Calculated properties

- Si(100)-2×1 saturated with one NH2 and one H per dimer (NH2 groups aligned on one side of the row), band of the bend of SiH bonded to three Si (2 modes per cell) at the reacting site after the step N-H* + Hf(NEtMe)4 → N-Hf(NEtMe)3* + HNEtMe, 1.2 nm² cell: PBEsol (remark: not checked against measurements; the product may have lower forms) infrared intensity I_⊥ (per cell, field perpendicular to the surface plane) 0.3 km/mol
- α-cristobalite SiO2(101) slab bearing 4.9 single silanols (≡Si-OH) per square nanometer of surface, band of the Hf-Cl stretch of Cl bonded to Hf (one mode per cell) at the reacting site after the step B-O-H* + HfCl4 → B-O-HfCl3* + HCl (earlier: BCl3 binds at O-H and loses Cl as HCl, then H2O replaces the grafted group's Cl with OH, releasing HCl (twice)), 1.6 nm² cell: r²SCAN+rVV10 (remark: not checked against measurements; the product may have lower forms; less sure, as it couples to atoms that were held) infrared intensity I_⊥ (per cell, field perpendicular to the surface plane) 0.1 km/mol
- hydroxylated (-111)-oriented monoclinic HfO2 surface with 2.3 × 10¹⁴ terminal and 2.3 × 10¹⁴ bridging OH per cm², band of the bend of CH bonded to two C and Ru (mixed with the C-C stretch of CH bonded to two C and Ru; the 3rd highest in wavenumber of 6 such; 2 modes per cell) at the reacting site after the step O-H* + RuCp2 → O-Ru(C5H5)* + CpH, 1.3 nm² cell: r²SCAN+rVV10 (remark: not checked against measurements; the product may have lower forms) infrared intensity I_⊥ (per cell, field perpendicular to the surface plane) 0.0 km/mol
- adsorbate-free β-Si3N4(0001) surface, band of the antisymmetric N-C stretch of CH3 bonded to N (mixed with the rock of CH3 bonded to N; one mode per cell) at the reacting site after the step SiMe3(NMe2) → SiMe3* + NMe2*, 1.5 nm² cell: PBEsol (remark: not checked against measurements; the product may have lower forms) infrared intensity I_⊥ (per cell, field perpendicular to the surface plane) 0.1 km/mol